Compound & Space group & Case & Functional & Result & lab value \\
\hline
ZrHf$_3$CN$_3$ & Amm2 & - & hybrid DFT (HSE06) & density of states within about 0.2 eV of the Fermi energy 0.235 states/eV per atom & - \\
Sc2SbBi & P63/mmc & +1.5% biaxial strain in the (0001) plane & WC & density of states within about 0.2 eV of the Fermi energy 0.236 states/eV per atom & - \\
fcc Ag & - & -2% uniaxial strain along [110] & TPSS & density of states within about 0.2 eV of the Fermi energy 0.266 states/eV per atom; ⟨v$_F$⟩ 14.15 10⁵ m/s; unscreened plasma energy averaged over polarisation directions 9.131 eV; ρ × λ (directional average) 8.502 10⁻¹⁶ Ω m² & unstrained Ag (Fm-3m): plasma energy = 9.2 eV (Drude plasma energy) \\
Hf3TiCN3 & Pm-3m & on the lattice of Hf3ZrCN3 & DFT (r2SCAN) & density of states within about 0.2 eV of the Fermi energy 0.379 states/eV per atom & - \\
PtRh$_3$ & Cmmm & on the lattice of PtPd3 & hybrid DFT (HSE06) & density of states within about 0.2 eV of the Fermi energy 0.982 states/eV per atom; ⟨v$_F$⟩ 5.814 10⁵ m/s & - \\
NbCdI$_4$ & C2/m & on the lattice of VCdI4 & r2SCAN+D3(BJ) & density of states within about 0.2 eV of the Fermi energy 1.037 states/eV per atom & - \\
AlNiP & P4/nmm & - & SCAN & density of states within about 0.2 eV of the Fermi energy 0.103 states/eV per atom & - \\
Ba3MgO & Pm-3m & - & WC & density of states within about 0.2 eV of the Fermi energy 1.015 states/eV per atom & - \\